Computed values

Calculations on a free-standing 2D crystal of SSeSn (bilayer, 180° twist, S on top of S) with PBE+D3(BJ) yield a lattice constant a of 3.742 Å, a mean distance to the nearest neighbour of 2.638 Å, a height between the outermost atoms of 9.067 Å and a spacing of the two layers' centres of 5.988 Å.